DFT results

DD-RSH-CAM run on MgO4Te in P2/c, hydrogen interstitial (remark: further charges may be stable) finished: (+/−) CTL above the VBM = 4.68 eV, (+/−) CTL below the CBM = 0.65 eV